| Crystal | System | Theory | Result |
|---|---|---|---|
| tetragonal (P42/nmc) ZrO2 with uncompensated vacancies on 3.12% of the O sites | clamped to the polar phase's (111) plane at +2% biaxial strain, in its own lowest orientation, Zr32O62 cell | r2SCAN+rVV10 | mean atomic charge of Zr from Bader analysis 2.62 e; mean atomic charge of O from Bader analysis -1.35 e |
| polar o-phase of ZrO$_2$ (Pca2₁) | (001) film at 0% biaxial strain | r2SCAN+rVV10 | mean atomic charge of Zr from Bader analysis 2.69 e; mean atomic charge of O from Bader analysis -1.35 e |
| tetragonal P42/nmc HfO$_2$ with Zr substituting 75% of the cations | stress-free, one quasi-random Zr24Hf8O64 cell | r2SCAN+rVV10 | mean atomic charge of Zr from Bader analysis 2.70 e; mean atomic charge of Hf from Bader analysis 2.74 e; mean atomic charge of O from Bader analysis -1.35 e |
| polar orthorhombic (Pca21) ZrO2 with N on 3.12% of the anion sites and F on 3.12% of the anion sites | stress-free, Zr32O60N2F2 cell | r2SCAN+rVV10 | mean atomic charge of Zr from Bader analysis 2.68 e; mean atomic charge of O from Bader analysis -1.35 e; mean atomic charge of N from Bader analysis -1.67 e; mean atomic charge of F from Bader analysis -0.82 e |
| o-HfO$_2$:Zr (Pca2₁, 25% of cations) with the dopants filling successive neighbouring cation planes stacked along [010] | stress-free, Hf24Zr8O64 cell | r2SCAN+rVV10 | mean atomic charge of Zr from Bader analysis 2.69 e; mean atomic charge of Hf from Bader analysis 2.73 e; mean atomic charge of O from Bader analysis -1.36 e |